Compound, Theory, Remark, Activation enthalpy of an individual reaction step at 298 K [kJ mol⁻¹]
gas-phase reaction Pt(MeCp)(CH3)3 → Pt(CH3)2 + cyclo[C(CH3)CHCH(CH3)CHCH], CCSD(T)//PBE0-D3(BJ), the same calculation in ωB97M-V missed its lab check on main-group barriers, 191.9